[PET-OMat-S (machine-learned potential)] SnC in P63mc, neutral C vacancy (site 1 of 2), 32-atom cell, C-rich: E_f = 0.33 eV
[DFT-r2SCAN] Zr2Sn2S7Se in Cm, neutral Se interstitial, 24-atom cell, from the pure elements: E_f = 0.85 eV